| Compound | Symmetry | Case | Theory | Remark | Result |
|---|---|---|---|---|---|
| BaLuCdPSe$_2$ | No. 63 | - | r²SCAN+rVV10 | - | shear modulus G 33 GPa; tensile modulus 81 GPa |
| In3N | Imm2 | - | r²SCAN | - | ΔE$_f$ 0.14 eV per atom |
| Nb$_6$RhIn | No. 200 | - | r²SCAN | - | cell volume per atom 17.8 Å^3/atom |
| Zn$_3$TiGe$_2$O$_9$(0001) slab | No. 147 | - | band alignment in G0W0 (on r²SCAN's bands) | from the mean of two faces 0.4 eV apart | G0W0 ionization potential 7.97 eV; electron affinity χ of the lowest-energy surface from G_0W_0 3.05 eV |
| Nb$_3$Ga | No. 123 | - | r²SCAN | - | ΔE$_f$ -0.21 eV per atom |
| SrPbSe$_2$ | No. 166 | - | HSE06 with spin-orbit coupling | - | theoretical energy band gap 1.64 eV |
| Cd$_2$Zn$_2$PSe$_2$I | No. 7 | - | HSE | - | theoretical E$_g$ (direct) 2.14 eV; theoretical band gap including spin-orbit coupling 2.02 eV |
| KAgHgGeS$_4$ | No. 82 | - | DD-RSH-CAM with spin-orbit coupling | - | theoretical lowest direct band-to-band transition energy minus band gap in DD-RSH-CAM 0.49 eV |
| cesium titanium trichloride | No. 12 | - | r²SCAN+U | - | compression modulus 16 GPa |
| Mg5Bi2Te2 | I-42d | (110) surface | r²SCAN+rVV10 | - | surface energy γ 0.53 J/m2 |
| Fr$_3$WAsSe$_3$ | No. 62 | - | r²SCAN | - | net spin moment 0.00 Bohr magnetons per atom |
| monoclinic Li2ZrO3 | C2/c | neutral O vacancy, O-rich | HSE | - | defect formation enthalpy ΔH$_f$ 6.81 eV |
| Sr$_3$N$_8$ | No. 123 | - | HSE | - | theoretical E$_g$ (direct) 1.14 eV |
| MgPd$_2$Sn | No. 139 | - | r²SCAN | - | cell volume per atom 16.7 Å^3/atom |
| CsPdPtGe$_2$ | No. 119 | - | a learned potential | - | energy of the lowest competing structure found in a search relative to this crystal (both relaxed with a machine-learning potential, not DFT) -2 meV/atom |
| Ir2BeSi | Fm-3m | - | r²SCAN | - | shear modulus G 120 GPa; tensile modulus 317 GPa |